At the G0W0@ωB97X-D3(BJ)//ωB97X-D3(BJ) level, gaseous MoO(acac)2 (name: bis(acetylacetonato)oxomolybdenum) (remark: not checked against measurements) shows an ionisation energy of occupied level 31, counted from the highest, degenerate levels grouped of 26.7 eV and an ionisation energy of occupied level 32, counted from the highest, degenerate levels grouped of 31.4 eV.
According to DFT (PBEsol), the band of the Al-O stretch of O bonded to two Al and Ru (mixed with the Ru-O stretch of O bonded to two Al and Ru; one mode per cell) at the reacting site after the step O-H* + RuCp2 → O-Ru(C5H5)* + CpH on hydroxylated α-Al2O3(0001) with a bridging OH density of 15.3 nm⁻² (1.4 nm² surface cell) (remark: not checked against measurements; the product may have lower forms; rough, from few k-points) has a per-cell infrared absorption intensity summed over x and y in the surface plane of 170 km/mol.
According to LAK on r2SCAN geometries, an O atom (bonded to 3 In and 1 Ga; 3.74 Å from the defect) at an O vacancy (charge +2; the missing O was bonded to 2 In and 1 Ga; nearest metals Ga at 2.2 Å, In at 2.5 Å, Ga at 2.5 Å, In at 2.9 Å and In at 3.5 Å) in a-InGaO (In:Ga = 1:2) (remark: such values missed their lab check; a learned potential made the glass; the sign means little, as η is near 1) has a ¹⁷O quadrupolar coupling constant C_Q of 2.09 MHz.
At the DFT (r2SCAN) level, a Si dangling bond (backed by two Si and one Ge, a centre of the Pb family) near the interface of SiO2 layer on Si0.75Ge0.25(001) strained to match silicon in-plane (0.9 Å into the Si0.75Ge0.25 from interface 1, total charge 0, reaction: Si• + H2S → Si-SH + H) (remark: one path at one site in one model; the released atom ends up bonded, not free; not checked against measurements) shows an E_IS relative to neutral DB + H2S(g) of 0.39 eV, an energy at the top of the minimum-energy path relative to the unreacted neutral dangling bond and isolated H2S of 0.81 eV and an energy change from the isolated neutral dangling bond and gaseous H2S to the final state of -0.10 eV.